Calculated properties

We ran WC on tetragonal BaCdAsF(100) (P4/nmm) (13.1 Å thick) and found that its computed band gap is 1.1 eV. We ran HSEsol on rhombohedral ordered Cd0.6Hg0.4Se(11-20) (R3m) (4.3 Å thick) and found that its computed band gap is 2.3 eV.